* La2Pd6In (P-3m1, No. 164): HSE06 hybrid DFT elastic constant C44 22.48 GPa, Poisson's ratio (Hill average) 0.352, longitudinal speed of sound in a polycrystal 3.872 km/s, transverse speed of sound in a polycrystal 1.848 km/s, elastic Debye temperature 227.3 K
* CrPt7 (I4/mmm, No. 139): MACE-MPA-0 (machine-learned potential) elastic constant C44 89.02 GPa, Poisson's ratio (Hill average) 0.358, longitudinal speed of sound in a polycrystal 4.301 km/s, transverse speed of sound in a polycrystal 2.025 km/s, elastic Debye temperature 273.2 K
* Hf3Si2 (P4/mbm, No. 127): SevenNet-l3i5 (machine-learned potential) elastic constant C44 79.93 GPa, Poisson's ratio (Hill average) 0.291, longitudinal speed of sound in a polycrystal 4.620 km/s, transverse speed of sound in a polycrystal 2.508 km/s, elastic Debye temperature 317.0 K
* Nb2AuAl3 (R-3m, No. 166): r2SCAN meta-GGA elastic constant C44 112.8 GPa, Poisson's ratio (Hill average) 0.220, longitudinal speed of sound in a polycrystal 6.308 km/s, transverse speed of sound in a polycrystal 3.778 km/s, elastic Debye temperature 493.7 K
* ZrNb3Mo3Al (R3, No. 146): MACE-MPA-0 (machine-learned potential) elastic constant C44 76.75 GPa, Poisson's ratio (Hill average) 0.353, longitudinal speed of sound in a polycrystal 5.401 km/s, transverse speed of sound in a polycrystal 2.573 km/s, elastic Debye temperature 333.1 K
* PdCu2Cd2 (R-3m, No. 166): PET-OMat-S (machine-learned potential) elastic constant C44 15.21 GPa, Poisson's ratio (Hill average) 0.436, longitudinal speed of sound in a polycrystal 3.547 km/s, transverse speed of sound in a polycrystal 1.196 km/s, elastic Debye temperature 160.1 K
* Zr2CoNiPb2 (P-4m2): MACE-MPA-0 (machine-learned potential) elastic constant C44 51.28 GPa, Poisson's ratio (Hill average) 0.313, longitudinal speed of sound in a polycrystal 4.455 km/s, transverse speed of sound in a polycrystal 2.326 km/s, elastic Debye temperature 284.0 K
* CaPuO4 (R-3m, No. 166): DFT (PBEsol) elastic constant C44 85.78 GPa, Poisson's ratio (Hill average) 0.353, longitudinal speed of sound in a polycrystal 5.170 km/s, transverse speed of sound in a polycrystal 2.462 km/s, elastic Debye temperature 357.6 K